First-principles data

## interstitial H near the interface of SiO2 on the polar faces of 4H-SiC, 7.0 Å into the 4H-SiC from interface 2, the C face, (000-1), of 4H-SiC against SiO2, bonded to 1 C + 1 Si at charge +1, bonded to 4 Si at charge -1
r²SCAN results
remark: one site in one model; a metastable level in HSE06; the same calculation in HSE06 missed its lab check
defect level (+1/0) above EV of 4H-SiC: 2.04 eV
defect level (0/-1) above EV of 4H-SiC: 0.75 eV